Simulation summary

| Crystal | Symmetry | Theory | Remark | m_e* [m0] |
|---|---|---|---|---|
| Sc2InAlN4 | Cmmm | PBEsol | doubtful | 0.28 |
| barium strontium bismuth oxide BaSr3Bi2O | #71 | r2SCAN | - | 0.24 |
| potassium iridium sulfide KIrS2 | #164 | TM | - | 0.44 |
| Al2Ga2SbAs3 | #25 | PBEsol | - | 0.13 |
| potassium indium sulfide KInS | #11 | r2SCAN | - | 0.42 |
| strontium mercury phosphide Sr2HgP2 | #139 | r2SCAN | - | 0.94 |
| Li2TlI3 | P-4m2 | SCAN | - | 0.48 |
| Cd4Zn2SeS3Te2 | #5 | r2SCAN | - | 0.12 |